First-principles data

Formula & Symmetry & Functional & Unit-cell parameter a [angstrom] & Cell length c [angstrom] & Crystal density [g cm⁻³] & ⟨dNN⟩ [angstrom] & Distance from phosphorus to the closest atom in its first coordination shell [angstrom] & Distance from P to its farthest first-shell neighbor [angstrom] \\
\hline
Ga2NP & R3m & DFT-PBE & 3.561 & 17.66 & 4.737 & 2.089 & 2.276 & 2.371 \\